At the evGW0@r²SCAN level, Cr at the Ta position in orthorhombic Ta2O5 [Pmmn] (25% Cr doping) shows a calculated widest gap near the Fermi level of 2.827 eV and a calculated gap between filled and empty levels of 2.827 eV. In experiments on Ta2O5 (phase not stated), the band gap is 4.0 eV (n-type).
At the PBEsol level, Hf2Ta4C5 [C2/m] shows a density of states within about 0.4 eV of the Fermi level of 0.322 states/eV per atom.
According to PET-OMAD-S (machine-learned potential), a neutral Mo monovacancy in tetragonal PtMo2Nb [P4_2/mmc] (32-atom host supercell, chemical potentials taken from the elemental phases) has a formation energy of 2.7 eV.
According to r²SCAN, Ti substituting for V (next to 4 Al, 1 Mn and 9 V) in V4MnAl [P4/mmm] (1 in 16) has a lattice constant a of 2.964 Å, a lattice constant c of 8.993 Å, a mean distance from the doped site to its 14 nearest neighbours of 2.802 Å and a change in volume per atom of 1.106 %.
At the PET-OMAD-S (machine-learned potential) level, orthorhombic Al2Cu2PtPd3 [Fmm2] shows a formation energy of -0.6 eV/atom.
At the PBEsol level, the rhombohedral Sc3S2(11-20) surface [R-3m] (3.6 Å thin film) shows a calculated band gap of 0.0 eV.
At the r²SCAN level, a neutral Pd monovacancy (site 3 of 5) in tetragonal ZnPd14Sc [P4/mmm] (supercell of 32 atoms) shows a density of states within about 0.4 eV of the Fermi level of 1.052 states/eV per atom.
According to HSE06, MnFe2Ni [I4/mmm] has a density of states within about 0.2 eV of the Fermi level of 0.542 states/eV per atom, a spin polarisation near the Fermi level of -63.29 % and a largest spin moment on one atom of 3.619 μB.
At the PBEsol level, the cubic AgAuCaSr(110) surface [F-43m] (5.2 Å thin film) shows a mean distance to the nearest neighbour of 2.953 Å, a distance between the film's outermost nuclei of 3.458 Å and a shortest distance between two atoms of 2.903 Å.
At the r²SCAN+D3(BJ)-ATM level, the rhombohedral Ti4C(10-11) surface [R-3m] (10.3 Å thin film) shows a work function of 3.1 eV.
At the SOGGA11 level, Lu substituting for Ba (7-fold site) in orthorhombic Ba2SiO4 [Pnma] (1 in 8) (remark: doubtful: it includes the strain energy of another functional's geometry) shows a substitution energy of 1.8 eV.
According to r²SCAN+D3(BJ), trigonal SnTe2 [P-3m1] has a lattice constant a of 4.259 Å and a lattice constant c of 5.870 Å.
According to PBEsol, Cl substituting for O in cubic perovskite BaNbO3 [Pm-3m] (1 in 24) has a substitution energy of 4.6 eV.
According to mBEEF, the rhombohedral Hf2AsP(11-20) surface [R3m] (5.5 Å thin film) has a work function of 4.3 eV.
According to HSE06+D3(BJ), Cl substituting for S (next to 3 Nb) in NbPtS4 [P-3m1] (1 in 16) has a density of states within about 0.4 eV of the Fermi level of 0.254 states/eV per atom.
At the PET-OMAD-S (machine-learned potential) level, Pt substituting for Au (site 3 of 3) in Ba2AgAu4Sb3 [C222] (1 in 12) shows a substitution energy of -0.4 eV.